Computed values

Task: estimate the LAK on r2SCAN geometries result for an O atom (bonded to 1 In, 1 Ga and 1 Zn; 3.27 Å from the defect) at an O vacancy (charge +2; the missing O was bonded to 1 In and 3 Zn; nearest metals Zn at 1.8 Å, Zn at 2.0 Å, Zn at 2.2 Å, In at 2.4 Å and Ga at 3.5 Å) in amorphous 1:1:4 indium-gallium-zinc oxide (remark: such values missed their lab check; a learned potential made the glass).
Answer: ¹⁷O quadrupole coupling C_Q (eQV_zz/h) 3.54 MHz

Task: estimate the LAK on r2SCAN geometries result for an O atom (bonded to 3 In and 1 Zn; 3.03 Å from the defect) at interstitial H (charge -1; as a hydroxyl; nearest metals In at 2.4 Å, In at 2.7 Å, In at 2.7 Å, In at 3.3 Å and In at 3.4 Å) in amorphous oxide of In and Zn in the atomic ratio 2:1 (remark: such values missed their lab check; a learned potential made the glass; it may ionize in a larger cell; metals trap two of the electrons, and in HSE06 such forms are almost never as stable as charge +1).
Answer: ¹⁷O quadrupole coupling C_Q (eQV_zz/h) 2.67 MHz

Task: estimate the HSE06 on r2SCAN geometries result for an O atom (bonded to 1 Ga and 2 Zn; 2.59 Å from the defect) at an O vacancy holding one H (charge -1; as H on metal; the missing O was bonded to 1 In and 2 Ga; nearest metals Ga at 1.7 Å, In at 1.8 Å, Ga at 2.1 Å, Ga at 3.0 Å and Ga at 3.5 Å) in amorphous In-Ga-Zn oxide (In:Ga:Zn = 2:3:1) (remark: such values missed their lab check; a learned potential made the glass; the structure isn't a minimum in HSE06; metals trap two of the electrons, and in HSE06 such forms are almost never as stable as charge +1; includes a lasting rearrangement of the glass).
Answer: ¹⁷O quadrupole coupling C_Q (eQV_zz/h) 4.43 MHz

Q: What does LAK on r2SCAN geometries give for an O atom (bonded to 3 In; 2.73 Å from the defect) at an O vacancy holding one H (charge -1; as H on metal; the missing O was bonded to 3 In and 1 Ga; nearest metals Ga at 1.7 Å, In at 1.9 Å, In at 2.4 Å, In at 2.5 Å and In at 3.6 Å) in amorphous oxide of In and Ga in the atomic ratio 3:1 (remark: such values missed their lab check; a learned potential made the glass; it may ionize in a larger cell; metals trap two of the electrons, and in HSE06 such forms are almost never as stable as charge +1)?
A: The ¹⁷O quadrupole coupling C_Q (eQV_zz/h) is 3.67 MHz.

Q: What does HSE06 on r2SCAN geometries give for an O atom (bonded to 4 In; 3.06 Å from the defect) at interstitial H (charge -1; as a hydroxyl; nearest metals In at 2.5 Å, In at 2.6 Å, In at 2.8 Å, In at 2.9 Å and In at 3.3 Å) in amorphous In-Zn oxide (In:Zn = 1:2) (remark: such values missed their lab check; a learned potential made the glass; metals trap two of the electrons, and in HSE06 such forms are almost never as stable as charge +1; includes a lasting rearrangement of the glass)?
A: The ¹⁷O quadrupole coupling C_Q (eQV_zz/h) is -2.67 MHz.

Task: estimate the DFT-r2SCAN result for an O atom (bonded to 3 Ga; 3.26 Å from the defect) at interstitial H (charge -1; as a hydroxyl; nearest metals Ga at 2.4 Å, Ga at 2.6 Å, Zn at 2.6 Å, Ga at 2.7 Å and Zn at 2.9 Å) in amorphous oxide of Ga and Zn in the atomic ratio 5:1 (remark: such values missed their lab check; a learned potential made the glass; metals trap two of the electrons; includes a lasting rearrangement of the glass).
Answer: ¹⁷O quadrupole coupling C_Q (eQV_zz/h) 5.32 MHz and quadrupole asymmetry parameter η 0.52

Q: What does DFT-r2SCAN give for an O atom (bonded to 2 In, 1 Ga and 1 Zn; 3.56 Å from the defect) at an O vacancy (charge 0; the missing O was bonded to 1 In and 2 Zn; nearest metals Zn at 1.2 Å, In at 1.8 Å, Zn at 2.5 Å, Zn at 3.3 Å and Zn at 3.3 Å) in amorphous 2:1:3 indium-gallium-zinc oxide (remark: such values missed their lab check; a learned potential made the glass)?
A: The ¹⁷O quadrupole coupling C_Q (eQV_zz/h) is 1.94 MHz and the quadrupole asymmetry parameter η is 0.69.

Q: What does HSE06 on r2SCAN geometries give for an O atom (bonded to 2 In and 1 Ga; 3.36 Å from the defect) at interstitial H (charge +1; as a hydroxyl; nearest metals Ga at 2.6 Å, Ga at 2.6 Å, Ga at 2.7 Å, Ga at 3.1 Å and In at 3.3 Å) in amorphous oxide of In and Ga in the atomic ratio 1:2 (remark: such values missed their lab check; a learned potential made the glass; includes a lasting rearrangement of the glass)?
A: The ¹⁷O quadrupole coupling C_Q (eQV_zz/h) is 5.77 MHz.